[HSE06] tetragonal CuCr2O4(101) surface (I41/amd, #141), top layer half a plane of Cr, then Cu, from the bulk band edges: IP = 5.40 eV
[HSE06] AgCu2PS4(112) surface (I-42m, #121), top layer S, then AgCu2P, from the bulk band edges: IP = 6.49 eV
[r2SCAN] CuAlSeS(101) surface (I212121, #24), top layer S, then Al, from the bulk band edges: IP = 5.74 eV
[r2SCAN+rVV10] BaAg2SnSe4 (I222), (001) surface, ending in AgSe2 over BaSn, from the bulk band edges: IP = 4.58 eV